First-principles data

Cs2TlAsBr6 (space group Fm-3m)
functional: r²SCAN+rVV10
mean Bader basin volume (Cs): 42.5 Å³
mean Bader basin volume (Tl): 27.3 Å³
mean Bader basin volume (As): 15.7 Å³
mean Bader basin volume (Br): 39.5 Å³

TaAs (space group P-6m2)
functional: DFT-r2SCAN
mean Bader basin volume (Ta): 15.2 Å³
mean Bader basin volume (As): 19.5 Å³

La₄GeS₃ (space group I4/mmm)
functional: r²SCAN+rVV10
mean Bader basin volume (La): 22.9 Å³
mean Bader basin volume (Ge): 34.4 Å³
mean Bader basin volume (S): 29.0 Å³

ZrNbMo (space group I4mm)
functional: DFT-r2SCAN
mean Bader basin volume (Zr): 16.2 Å³
mean Bader basin volume (Nb): 18.7 Å³
mean Bader basin volume (Mo): 21.0 Å³

Tl₂MgBr₈ (space group C2/c)
functional: r²SCAN+rVV10
mean Bader basin volume (Tl): 24.0 Å³
mean Bader basin volume (Mg): 6.0 Å³
mean Bader basin volume (Br): 37.7 Å³

NiMnTe (space group F4̄3m)
functional: DFT-r2SCAN
mean Bader basin volume (Ni): 13.9 Å³
mean Bader basin volume (Mn): 12.9 Å³
mean Bader basin volume (Te): 27.0 Å³

CsHgF₅ (space group Imma)
functional: DFT-r2SCAN
mean Bader basin volume (Cs): 35.8 Å³
mean Bader basin volume (Hg): 14.2 Å³
mean Bader basin volume (F): 16.8 Å³

Li2B3O4F3 (space group P212121)
functional: DFT-r2SCAN
mean Bader basin volume (Li): 3.2 Å³
mean Bader basin volume (B): 1.3 Å³
mean Bader basin volume (O): 15.8 Å³
mean Bader basin volume (F): 16.2 Å³

FeO (space group C2/m)
functional: r²SCAN+U
mean Bader basin volume (Fe): 9.3 Å³
mean Bader basin volume (O): 11.5 Å³

Bi₂CoO₆ (space group P321)
functional: r²SCAN+U
mean Bader basin volume (Bi): 14.2 Å³
mean Bader basin volume (Co): 7.0 Å³
mean Bader basin volume (O): 12.5 Å³

ScMg₂ (space group I4/mmm)
functional: DFT-r2SCAN
mean Bader basin volume (Sc): 18.9 Å³
mean Bader basin volume (Mg): 25.1 Å³

CsCoRhF6 (space group Imma)
functional: r²SCAN+U
mean Bader basin volume (Cs): 37.8 Å³
mean Bader basin volume (Co): 9.0 Å³
mean Bader basin volume (Rh): 12.1 Å³
mean Bader basin volume (F): 14.0 Å³

CrFePd₄ (space group P4/mmm)
functional: DFT-r2SCAN
mean Bader basin volume (Cr): 10.8 Å³
mean Bader basin volume (Fe): 10.7 Å³
mean Bader basin volume (Pd): 16.2 Å³

Nb₄NiBi₂ (space group I4/mcm)
functional: DFT-r2SCAN
mean Bader basin volume (Nb): 16.6 Å³
mean Bader basin volume (Ni): 13.3 Å³
mean Bader basin volume (Bi): 29.7 Å³

Hf₄FeRu₃ (space group Pmmm)
functional: DFT-r2SCAN
mean Bader basin volume (Hf): 13.1 Å³
mean Bader basin volume (Fe): 17.0 Å³
mean Bader basin volume (Ru): 21.0 Å³

NaCeSe₂ (space group R3̄m)
functional: r²SCAN+rVV10
mean Bader basin volume (Na): 9.8 Å³
mean Bader basin volume (Ce): 21.2 Å³
mean Bader basin volume (Se): 39.3 Å³

Ta₃Co₄B₇ (space group Cmcm)
functional: DFT-r2SCAN
mean Bader basin volume (Ta): 11.3 Å³
mean Bader basin volume (Co): 9.8 Å³
mean Bader basin volume (B): 7.8 Å³

Y₄Mo₂Si₃C₃ (space group C2/c)
functional: DFT-r2SCAN
mean Bader basin volume (Y): 14.6 Å³
mean Bader basin volume (Mo): 14.9 Å³
mean Bader basin volume (Si): 23.3 Å³
mean Bader basin volume (C): 14.3 Å³

SrAsO₃ (space group P1)
functional: DFT-r2SCAN
mean Bader basin volume (Sr): 18.4 Å³
mean Bader basin volume (As): 14.3 Å³
mean Bader basin volume (O): 17.1 Å³

C2H8AsNO3 (space group P21)
functional: r²SCAN+rVV10
mean Bader basin volume (C): 7.6 Å³
mean Bader basin volume (H): 4.4 Å³
mean Bader basin volume (As): 19.7 Å³
mean Bader basin volume (O): 15.8 Å³
mean Bader basin volume (N): 13.5 Å³

TlMnPuSe3 (space group Cmcm)
functional: r²SCAN+rVV10
mean Bader basin volume (Tl): 30.8 Å³
mean Bader basin volume (Mn): 13.9 Å³
mean Bader basin volume (Pu): 21.3 Å³
mean Bader basin volume (Se): 33.7 Å³

La₂IrGe₂ (space group C2/m)
functional: DFT-r2SCAN
mean Bader basin volume (La): 23.3 Å³
mean Bader basin volume (Ir): 25.5 Å³
mean Bader basin volume (Ge): 23.7 Å³

MnCoRhGe (space group F-43m)
functional: DFT-r2SCAN
mean Bader basin volume (Mn): 10.0 Å³
mean Bader basin volume (Co): 11.6 Å³
mean Bader basin volume (Rh): 16.3 Å³
mean Bader basin volume (Ge): 13.3 Å³

HfTi2Ni3PdAs4 (space group Pm)
functional: DFT-r2SCAN
mean Bader basin volume (Hf): 13.3 Å³
mean Bader basin volume (Ti): 10.2 Å³
mean Bader basin volume (Ni): 12.8 Å³
mean Bader basin volume (Pd): 17.7 Å³
mean Bader basin volume (As): 20.0 Å³

Y₈As₄S₃ (space group C2/m)
functional: DFT-r2SCAN
mean Bader basin volume (Y): 18.3 Å³
mean Bader basin volume (As): 32.9 Å³
mean Bader basin volume (S): 28.7 Å³

Pb₂NpS₄ (space group Pbam)
functional: r²SCAN+rVV10
mean Bader basin volume (Pb): 25.1 Å³
mean Bader basin volume (Np): 19.3 Å³
mean Bader basin volume (S): 28.8 Å³

CoNi₇Cu₄ (space group P3̄m1)
functional: DFT-r2SCAN
mean Bader basin volume (Co): 10.4 Å³
mean Bader basin volume (Ni): 10.8 Å³
mean Bader basin volume (Cu): 10.8 Å³

ordered W₀.₅Mo₀.₅Se₂ (space group Cmm2)
functional: r²SCAN+rVV10
mean Bader basin volume (W): 14.3 Å³
mean Bader basin volume (Mo): 13.8 Å³
mean Bader basin volume (Se): 24.5 Å³

Ta₃B₂P (space group P6₃/mmc)
functional: DFT-r2SCAN
mean Bader basin volume (Ta): 12.4 Å³
mean Bader basin volume (B): 12.2 Å³
mean Bader basin volume (P): 18.2 Å³

Cs3HgBr6 (space group Cmc21)
functional: r²SCAN+rVV10
mean Bader basin volume (Cs): 39.6 Å³
mean Bader basin volume (Hg): 22.3 Å³
mean Bader basin volume (Br): 40.5 Å³

Fr₂PdO₂ (space group Immm)
functional: DFT-r2SCAN
mean Bader basin volume (Fr): 31.2 Å³
mean Bader basin volume (Pd): 18.2 Å³
mean Bader basin volume (O): 14.1 Å³

K₅US₅ (space group C2/m)
functional: r²SCAN+rVV10
mean Bader basin volume (K): 21.7 Å³
mean Bader basin volume (U): 19.6 Å³
mean Bader basin volume (S): 37.0 Å³